Computed values

ZnAlPS [R3m] was studied in HSE06, on the structure from r²SCAN, where its HSE06 electronic dielectric constant equals 6.13.